Simulation summary

At the RPBE//rev-vdW-DF2 level, Ir(CH₂CHCH) adsorbed on silicon-terminated IrSi(011) (lattice axes b < a < c) with a precoverage of 15.3 Si per nm² (1.57 nm² of surface per periodic cell) (remark: the same calculation in rev-vdW-DF2 missed its lab check on clean surfaces; the surface itself rearranges; the layer is metastable; it binds differently on the clean surface) shows a weakening of adsorption relative to the clean surface (positive if weaker) of -1.89 eV.

According to optB88-vdW//rev-vdW-DF2, CH₃O(ads) on C₆H₆-precovered Mo(110) with a C₆H₆ areal density of 1.7 × 10^14 cm⁻² (1.75 nm² of surface per periodic cell) (remark: the same calculation in rev-vdW-DF2 missed its lab check on clean surfaces; the clean surface's cell may differ in width) has a weakening of adsorption relative to the clean surface (positive if weaker) of 0.12 eV.

According to RPBE//rev-vdW-DF2, Co(iPr-amd)2 adsorbed on Si-terminated CoSi2(111) precovered with 4.0 I per nm² (1.49 nm² cell, iPr-amd: N,N'-diisopropylacetamidinate) (remark: the same calculation in rev-vdW-DF2 missed its lab check on clean surfaces; the clean surface was searched harder than the layer; may be bound too weakly, as this method favours another spin; it binds differently on the clean surface) has a weakening of adsorption relative to the clean surface (positive if weaker) of 0.01 eV.

According to optB88-vdW//rev-vdW-DF2, HF adsorbed on Ru(0001) precovered with 11.8 F per nm² (1.02 nm² cell) (remark: the same calculation in rev-vdW-DF2 missed its lab check on clean surfaces; an adsorbed state may be short-lived; it binds differently on the clean surface) has a weakening of adsorption relative to the clean surface (positive if weaker) of -0.43 eV.